Simulation summary

Compound & System & Method & Remark & Mean reaction energy per molecule [eV] & Reaction energy of putting back the most weakly held molecule [eV] \\
\hline
hydroxylated wurtzite ZnO(0001), with 5.6 bridging OH per nm² & full inhibitor layer of aniline (bound by aniline + OH* → C6H6N* + H2O), 1.44 nm² cell, 4.9 molecules per nm² & HSE06-D3(BJ)//r2SCAN+rVV10 & r2SCAN+rVV10 missed its lab check on layers' densities and losses; the full layer is unfavourable at 200 °C and 100 Pa & -0.08 & 0.33 \\
bare (0001) face of ruthenium & full inhibitor layer of thiophene (bound by thiophene → C4H4S*), 2.5 molecules per nm² in a 1.57 nm² surface cell & RPBE//r2SCAN+rVV10 & r2SCAN+rVV10 missed its lab check on layers' densities and losses; a denser layer of further products may form & -1.52 & -0.23 \\